[HSE06+D3(BJ)] Nb3VTe8 [P-6m2]: cell volume per atom = 24.2 Å3/atom
[r2SCAN] ordered In0.5Al0.5BP2 [P3m1], (0001)-plane biaxial strain: -3%: cell volume per atom = 16.2 Å3/atom